Compound	Symmetry	System	Functional	Remark	Result
RbSbSe$_{2}$	P$\bar{1}$, no. 2	-	r2SCAN+rVV10	-	ΔH$_{f}$ -0.8 eV/atom
Sn3Ge	P-4m2	-	r2SCAN meta-GGA	-	average formation energy E$_{f}$ for a vacancy set 1.78 eV
PbDy2Te4	Pnma	-	r2SCAN+rVV10	-	volume 34 Å3/atom
Ca$_{3}$Al$_{2}$As$_{4}$	C2/c, no. 15	-	r2SCAN meta-GGA	-	bulk modulus B$_{0}$ 55 GPa
Zr$_{4}$CuGe	P4/mcc, no. 124	slab: large	RPBE	−2.85 eV and −2.41 eV on other faces	*CO adsorption energy ΔE from RPBE -2.783 eV
LiBaBS$_{3}$	P2$_{1}$/c, no. 14	-	r2SCAN meta-GGA	-	ΔH$_{f}$ -1.5 eV/atom
CuAl$_{7}$	Fm$\bar{3}$m, no. 225	-	r2SCAN meta-GGA	-	net magnetic moment μ 0.0 μB per atom
GdFeSi	P4/nmm, no. 129	-	r2SCAN meta-GGA	-	volume 18 Å3/atom
Ta2MoO6	P-31m	-	r2SCAN+U	-	OH* binding free energy ΔG_OH -0.45 eV; OER overpotential 1.57 V; free energy change from *OH to *O 0.23 eV; abs(ΔG_O* − ΔG_OH* − 1.6 eV) 1.37 eV
LiLa$_{2}$IrO$_{6}$	P2$_{1}$/c, no. 14	neutral O vacancy, O-rich	r2SCAN meta-GGA	-	formation energy E$_{f}$ 3.5 eV
In$_{26}$BN$_{27}$	F$\bar{4}$3m, no. 216	-	r2SCANh	-	ρ 6.92 g/cc; E$_{hull}$ (compound itself excluded from the hull) 82 meV per atom
Ag2MgSiS4	I-42m	-	r2SCAN meta-GGA	-	ρ 3.80 g/cc; E$_{hull}$ (compound itself excluded from the hull) 29 meV per atom; atomisation energy per atom 3.75 eV/atom
Ba$_{2}$V$_{5}$O$_{9}$	P4/mmm, no. 123	-	DFT (PBEsol)	-	ΔH$_{f}$ -2.6 eV/atom
Rb2MnH6	Fm-3m	-	r2SCAN+rVV10	-	volume 17 Å3/atom
YPtAs	P6$_{3}$/mmc, no. 194	(10$\bar{1}$4) facet	r2SCAN+rVV10	-	work function φ 3.9 eV
Cs$_{2}$SnSe$_{3}$	C2/m, no. 12	-	r2SCAN+rVV10	-	ρ 4.37 g/cc; E$_{hull}$ (compound itself excluded from the hull) -29 meV per atom; atomisation energy per atom 3.28 eV/atom